Calculated properties

Compound	Symmetry	Functional	Remark	Result
Ti2NbZn3	P4/mmm, No. 123	HSE	doubtful: it includes the strain energy of another functional's geometry	energy of formation -0.13 eV per atom
ZrGaZn2	I4/mmm, No. 139	PET-OMAD-S (machine-learned potential)	-	volume 16.5 Å³ per atom